crystal & space group & system & functional & remark & result \\
\hline
hcp Au & P63/mmc & - & DFT-LDA & doubtful: it includes the strain energy of another functional's geometry & E − E$_{fcc}$ 3.57 meV atom⁻¹ \\
Zn5S3Te2 & C2 & +3% uniaxial strain along [010] & DSH & - & calculated bandgap 2.8 eV \\